First-principles data

low quartz (SiO2), Cu_i defect, in its lowest form at each charge by DD-r2SCAN (remark: a doubtful state; not checked against measurements) → ε(1+/1-) − E_v 7.80 eV, pressure coefficient of ε(+1/-1) − E_V 92 meV/GPa, ∂(E_CBM − ε(+1/-1))/∂P 37 meV/GPa
ordered In0.125Al0.875N (#8), P_N defect, an ordered alloy, on the 2a site with 4 Al neighbours at a mean 1.94 Å by r2SCAN with HSE06 band edges (remark: a charge may not be stable; an unsure finite-size correction; the host's gap may be too narrow) → ε(3+/2+) − E_v 0.23 eV, E_c − ε(3+/2+) 4.30 eV
baddeleyite-type HfO2, Ru_i defect, in its lowest form at each charge by r²SCAN (remark: the spin is unsure; not checked against measurements) → ε(2+/1+) − E_v 1.99 eV, pressure coefficient of ε(+2/+1) − E_V 0 meV/GPa, ∂(E_CBM − ε(+2/+1))/∂P 6 meV/GPa
hexagonal La2O3, B_O defect, on the 1a site with 6 La + 6 O neighbours at a mean 2.94 Å by DD-RSH-CAM (remark: r2SCAN misplaces the host's 4f levels; the host's gap may be too wide) → ε(2-/3-) − E_v 5.42 eV, E_c − ε(2-/3-) 0.86 eV
C (#227), Sn_C defect by DD-RSH-CAM (remark: not converged with the cell's size) → ε(1+/0) − E_v 0.39 eV, E_c − ε(1+/0) 5.17 eV
ordered GeSe0.75S0.25 (#2), As_S defect, an ordered alloy by HSE (remark: may be too deep; not checked against measurements) → ε(0/1-) − E_v 0.13 eV, E_c − ε(0/1-) 1.33 eV
vacancy of N in free-standing monolayer ZrNCl (β) by rev-vdW-DF2 (remark: a shallow level, mostly set by the cell's size; depends on the cell's size; such values missed their lab check) → ε(1+/0) − E_v 1.60 eV, E_c − ε(1+/0) 0.32 eV, (+1/0) transition level referenced to vacuum -5.28 eV
wurtzite BeO, nearest-neighbor H_i–Va_O pair, in its lowest form at each charge by DD-r2SCAN (remark: not checked against measurements) → ε(1-/3-) − E_v 9.83 eV, pressure coefficient of ε(-1/-3) − E_V 38 meV/GPa, ∂(E_CBM − ε(-1/-3))/∂P 13 meV/GPa
an extra Mo atom in amorphous SiBCN with 8% H, mean over cells' lowest sites by DD-PBE0 on r2SCAN geometries (remark: not checked against measurements; the glass is a bond-switching model; charge or spin leaves the guest in some cells; the guest binds to a flaw of the glass in some cells; this method may prefer other sites; a charge between them is left out, as it didn't stay on the guest) → ε(4+/2+) − E_v 0.51 eV
zinc-blende Ge0.5Si0.5 (#216), Nb_Ge defect by G0W0 from r2SCAN + r2SCAN relaxation energies (remark: less sure for a partly filled d or f shell; a charge may not be stable; not converged with the cell's size; not checked against measurements) → ε(1+/0) − E_v 0.31 eV
Na-for-In substitution in a freestanding monolayer of InSe by dielectric-dependent range-separated hybrid r2SCAN (remark: the defect holds the carrier little better than the perfect sheet does; the same atoms are lower as another defect; one charge is never the lowest in HSE06 (negative U); such values missed their lab check) → ε(1+/0) − E_v 0.26 eV, E_c − ε(1+/0) 2.91 eV, (+1/0) transition level referenced to vacuum -6.68 eV
alpha-Al2O3 (R-3c), Be on Al's site, in its lowest form at each charge by r²SCAN (remark: not checked against measurements) → ε(1+/0) − E_v 0.21 eV, pressure coefficient of ε(+1/0) − E_V -7 meV/GPa, ∂(E_CBM − ε(+1/0))/∂P 56 meV/GPa
2H-MoS2, Ga_Mo defect by r2SCAN+rVV10 with HSE06 band edges (remark: a lower state may be missing; this method missed its lab check) → ε(1-/2-) − E_v 0.95 eV, E_c − ε(1-/2-) 0.53 eV
α-AlF3 (#167), Ru_Al defect by DD-RSH-CAM (remark: less sure for a partly filled d or f shell; the host's gap may be too wide) → ε(1-/2-) − E_v 14.74 eV, E_c − ε(1-/2-) 0.77 eV
sinoite (Si2ON2), Ca_Si defect by r2SCAN with HSE06 band edges + a polaron self-interaction correction (remark: the host's gap may be too narrow; the carriers probably lie mostly on the host's atoms) → ε(1-/2-) − E_v 2.90 eV, E_c − ε(1-/2-) 3.71 eV
4H-SiC (P63mc), Ir on Si's site, on the hexagonal site of Si, net spin 1 μB at charge 0 and 2 μB at charge -1 by HSE → ε(0/1-) − E_v 2.30 eV, E_c − ε(0/1-) 0.84 eV